Simulation summary

| Crystal | Symmetry | Method | Plasma energy of the free electrons [eV] |
|---|---|---|---|
| NaCuP | No. 194 | r²SCAN+rVV10, from the optical spectrum | 5.23 |
| LiAgSb | No. 216 | r²SCAN, from the optical spectrum | 6.13 |
| Sr2Mg2Rh | P4/nmm | r²SCAN, from the optical spectrum | 3.28 |
| K$_2$Cd$_3$Tl | No. 166 | r²SCAN, from the optical spectrum | 4.64 |